DFT results

optPBE-vdW gives a neutral Se-on-Si antisite defect (Se_Si) (next to 2 Se and 2 Si) in a sheet of Si2Se (in the selenium-rich limit, using a cell of 24 atoms) (remark: doubtful: it includes the strain energy of another functional's geometry) an energy of formation of 1.71 eV.
SevenNet-0 (machine-learned potential) predicts that a neutral B-on-Be antisite defect (B_Be) in BaBe2ZnB2O6F2 [P-3] (vs. pure elements, 42 atoms/cell) has an energy of formation of 2.30 eV.
PET-MAD-S 1.6 (machine-learned potential) gives a neutral H interstitial (H_i) in Zr2In [P6_3/mmc] (in the zirconium-rich limit, using a cell of 36 atoms) an energy of formation of -0.48 eV.
optPBE-vdW gives a neutral vacant N site (Va_N) (next to 1 In, 4 Sc and 1 Y) in YSc2InN4 [C2/m] (vs. pure elements, 32 atoms/cell) (remark: doubtful: it includes the strain energy of another functional's geometry) an energy of formation of 3.05 eV.
PET-OMat-S (machine-learned potential) predicts that a neutral vacant Ni site (Va_Ni) in BaNi2Ga2 [I4/mmm] (vs. pure elements, 25 atoms/cell) has an energy of formation of 0.18 eV.
r²SCAN predicts that a neutral vacant Al site (Va_Al) (site 1 of 3) in GaAl5Sb6 [R3] (vs. pure elements, 48 atoms/cell) has an energy of formation of 3.06 eV.
r2SCAN+rVV10 gives a neutral Ta-on-Co antisite (site 2 of 2) in TaCo6Al [P-6m2] (24-atom cell, from the pure elements) (remark: doubtful: it includes the strain energy of another functional's geometry) an energy of formation of 0.40 eV.
TM predicts that a neutral vacant Sn site (Va_Sn) in Ca5Au2Sn [Fmmm] (vs. pure elements, 32 atoms/cell) (remark: doubtful: it includes the strain energy of another functional's geometry) has an energy of formation of 2.29 eV.
GGA-PBEsol predicts that a neutral Cu self-interstitial (Cu_i) in CuGa4Al [I4/mcm] (vs. pure elements, 24 atoms/cell) has an energy of formation of 0.40 eV.
GGA-PBEsol gives a neutral vacant vanadium site (Va_V) in V6IrAl [Pm-3] (vs. pure elements, 32 atoms/cell) an energy of formation of 3.05 eV.
GGA-PBEsol gives a neutral Sc-on-Ga antisite defect (Sc_Ga) (4-fold site) in Sr2ScAu4Ga3 [P-4m2] (vs. pure elements, 30 atoms/cell) an energy of formation of 0.52 eV.
HSE06+D3(BJ) gives a neutral Br vacancy in PdSe6Br2 [P-1] (27-atom cell, from the pure elements) (remark: doubtful: it includes the strain energy of another functional's geometry) an energy of formation of 2.39 eV.
HSE gives a neutral Sn-on-Pd antisite in Pt6PdSn [P4/mmm] (32-atom cell, from the pure elements) (remark: doubtful: it includes the strain energy of another functional's geometry) an energy of formation of -1.64 eV.
PET-OMat-S (machine-learned potential) predicts that a neutral Hf vacancy (site 1 of 2) in Hf4Nb2Al3C3 [C2/c] (24-atom cell, from the pure elements) has an energy of formation of 4.68 eV.
r2SCAN-L gives a neutral K-on-Cs antisite defect (K_Cs) in CsK2Cu3Sb2 [R-3m] (vs. pure elements, 32 atoms/cell) (remark: doubtful: it includes the strain energy of another functional's geometry) an energy of formation of 0.16 eV.
GGA-PBEsol predicts that a neutral vacant Co site (Va_Co) in Ca2CoNi3P4 [P-4m2] (vs. pure elements, 40 atoms/cell) has an energy of formation of 1.10 eV.
rVV10 gives a neutral Nb-on-W antisite defect (Nb_W) in Nb2WCrC2 [P4mm] (vs. pure elements, 24 atoms/cell) (remark: doubtful: it includes the strain energy of another functional's geometry) an energy of formation of -0.19 eV.
DFT-LDA gives a neutral vacant Sc site (Va_Sc) in Ba3Sc2WO9 [P-3m1] (vs. pure elements, 30 atoms/cell) (remark: doubtful: it includes the strain energy of another functional's geometry) an energy of formation of 14.09 eV.
r²SCAN predicts that a neutral Fe-on-Zn antisite defect (Fe_Zn) in MnFe2ZnN [P4/mmm] (vs. pure elements, 30 atoms/cell) has an energy of formation of 0.17 eV.
GGA-PBEsol predicts that a neutral B vacancy (next to 1 As, 2 P and 1 Sb) in B4PAs2Sb [Cm] (48-atom cell, from the pure elements) has an energy of formation of 2.09 eV.
HSE predicts that a neutral O vacancy in AcOBr [P4/nmm] (24-atom cell, from the pure elements) (remark: doubtful: it includes the strain energy of another functional's geometry) has an energy of formation of 6.71 eV.
HSE predicts that a neutral vacant Ga site (Va_Ga) (5-fold site) in Ca3Pt2Ga9 [C2/m] (vs. pure elements, 28 atoms/cell) (remark: doubtful: it includes the strain energy of another functional's geometry) has an energy of formation of 1.27 eV.
r²SCAN gives a neutral vacant C site (Va_C) in Y2SnC [R-3m] (vs. pure elements, 28 atoms/cell) an energy of formation of 1.48 eV.
r²SCAN gives a neutral vacant Zn site (Va_Zn) (site 2 of 2) in Hf5CuZn4 [P4/mmm] (vs. pure elements, 40 atoms/cell) an energy of formation of 1.87 eV.